Compound, Symmetry, System, Theory, Remark, ΔEf [eV atom⁻¹], lab value
Hf3ZrS5Se3, "Pm, No. 6", "2D sheet, number of layers: 1", rev-vdW-DF2, doubtful: it includes the strain energy of another functional's geometry, -1.56, -
Li4ZrTiO6, C2, -, MACE-MPA-0 (machine-learned potential), -, -2.79, -
ReSTe, "F-43m, No. 216", -, DFT (r2SCAN), doubtful: it includes the strain energy of another functional's geometry, -0.44, -
cubic AlN, "F-43m, No. 216", -, DFT (r2SCAN), doubtful: it includes the strain energy of another functional's geometry, -1.59, "AlN (wurtzite, P63mc): formation enthalpy = -318.4 kJ/mol (300 K)"